Computed values

[DFT (r2SCAN)] Al6Co5Fe5Si4 [I-4], element: Fe: site-to-site spread in ⁵⁷Fe isomer shift (δ_max − δ_min) = 0.02 mm/s, iron-57 quadrupolar splitting (QS) = 0.09 mm/s